First-principles data

Crystal & Case & Method & Remark & Distance from the attacked Ge to the leaving S [Å] & Distance from the attacked Ge to the molecule's Cl [Å] & Distance from the molecule's Cl to the transferred H [Å] & Distance from the leaving S to the transferred H [Å] \\
\hline
a-GeS2 & reaction Ge-S + HCl → Ge-Cl + H-S of one molecule with one Ge-S bond, product of attack on a representative 2.21 Å Ge–S bond, attacked Ge initially coordinated by 4 S, leaving S by 2 Ge at 98° to that bond & r²SCAN+rVV10 & a learned potential made the glass; other bonds change too & 4.39 & 2.15 & 4.03 & 1.36 \\